Compound, Space group, System, Method, Remark, Result
adsorbed SiH3Cl on the Si-terminated (10-12) surface of NbSi2 at a preadsorbed Si coverage of 13.7 atoms nm⁻², -, 1.53 nm² cell, RPBE//rev-vdW-DF2, the same calculation in rev-vdW-DF2 missed its lab check on clean surfaces; the layer has a lower arrangement that the search missed, adsorption energy (negative if bound) 0.19 eV
GaN, -, "fluorine interstitial neighboring a substitutional scandium impurity at the gallium site, net spin 0 μB at charge +1 and 1 μB at charge 0", DD-r²SCAN, the same atoms are lower as another defect; one charge is never the lowest (negative U); one vibration describes it poorly; such values missed their lab check, "effective phonon energy (charge +1, along the +1/0 configuration coordinate) 26 meV; effective phonon energy (charge 0, along the +1/0 configuration coordinate) 35 meV"
"a 2-atom Mg cluster on TiN(111), with a full layer of O in the places of the next N", -, "lowest form found, unreacted with the surface", GGA-PBEsol, the same calculation in r2SCAN+rVV10 missed its lab check; an idealized termination, binding energy per atom against isolated adatoms (positive if bound) -0.26 eV; energy to detach one atom as an isolated adatom -0.52 eV; energy per atom relative to the bulk metal -0.65 eV; binding energy per atom against free atoms (positive if bound) 2.37 eV
gaseous PI2, -, name: phosphorus diiodide, binary-encounter-Bethe (BEB) theory on Hartree-Fock orbitals with an ωB97M-V threshold, this method missed its lab check, peak total electron-impact ionization cross section 14.0 Å²
individual manganese atom adsorbed on the (111) surface of gold under an equibiaxial compressive strain of 1.5%, -, -, RPBE, the same calculation in r2SCAN+rVV10 missed its lab check on metal adatoms, adsorption energy from the free atom (negative if bound) -2.115 eV
HfO2, Pca21, "hydrogen interstitial neighboring a substitutional yttrium impurity at the hafnium site, charge +1, spin 1/2, about C1 symmetry, nucleus: H with 1 O at 0.97 Å, 2 Hf at 2.42 Å and 1 Y at 2.75 Å, part of the defect, 2.98 Å from the atom with the most spin", r²SCAN on HSE06 geometries, the electron may be partly the host's own, isotropic ¹H hyperfine coupling a -0.12 MHz; axial ¹H hyperfine coupling b (A∥ = a + 2b) 2.16 MHz; net spin on the atom (in its Voronoi cell) -0.001 electrons
α-Al2O3, -, "substitutional rhenium impurity at the aluminum site, charge +2, spin 1, about C1 symmetry, nucleus: Al with 6 O at 1.84 to 1.96 Å, 3.33 Å from the atom with the most spin, the higher in axial coupling's size of 2 such", DD-PBE0 on HSE06 geometries, the isotropic part lacks core polarization, isotropic ²⁷Al hyperfine coupling a 8.44 MHz; axial ²⁷Al hyperfine coupling b (A∥ = a + 2b) 1.09 MHz
amorphous In-Zn oxide (In:Zn = 1:1), -, "O atom (bonded to 2 In and 2 Zn; 2.76 Å from the defect) at interstitial H (charge -1; as H on metal; nearest metals Zn at 1.7 Å, Zn at 1.8 Å, Zn at 2.8 Å, Zn at 3.1 Å and In at 3.5 Å)", HSE06 on r²SCAN geometries, such values missed their lab check; a learned potential made the glass; usually not the lowest form at this charge, quadrupole coupling C_Q of ¹⁷O 1.28 MHz